Calculations on LaCo<sub>2</sub>B<sub>2</sub> (space group I4/mmm) (+2% strain applied along the [001] axis) with DFT (PBEsol) (remark: without LO-TO splitting) yield a highest-frequency Γ mode without LO–TO splitting of 613 1/cm.
Calculations on B2 YZn (space group Pm-3m) (+1.5% uniaxial strain along [001]) with MACE-MPA-0 (machine-learned potential) (remark: without LO-TO splitting) yield a highest-frequency Γ mode without LO–TO splitting of 130 1/cm.
With DFT (PBEsol), we obtain for B1 zirconium(IV) carbide (ε<sub>biax</sub> = +3% in the (001) plane) (remark: without LO-TO splitting) a highest-frequency Γ mode without LO–TO splitting of 480 1/cm. In the lab, unstrained ZrC (Fm-3m) shows a zone-centre TO phonon of 434 cm⁻¹ (zone-centre optical mode, TO and LO not distinguished).
Calculations on AgCuAl<sub>2</sub> (space group Fm-3m) with PET-OMAD-S (machine-learned potential) (remark: without LO-TO splitting) yield a highest-frequency Γ mode without LO–TO splitting of 236 1/cm.
Calculations on Li<sub>2</sub>AuGa (space group F-43m) with DFT (PBEsol) (remark: without LO-TO splitting) yield a highest-frequency Γ mode without LO–TO splitting of 402 1/cm.
With DFT (PBEsol), we obtain for hcp Zn (space group P63/mmc) (remark: without LO-TO splitting) a highest-frequency Γ mode without LO–TO splitting of 155 1/cm. When it is measured, the highest zone-centre phonon is 4.57 THz (hcp, 80 K, Γ3+ mode).
Calculations on trilithium arsenide (space group P6<sub>3</sub>/mmc) with DFT (PBEsol) (remark: without LO-TO splitting) yield a highest-frequency Γ mode without LO–TO splitting of 464 1/cm.
Calculations on fcc niobium dihydride (+1.2% strain applied along the [001] axis) with DFT (PBEsol) (remark: without LO-TO splitting) yield a highest-frequency Γ mode without LO–TO splitting of 1294 1/cm.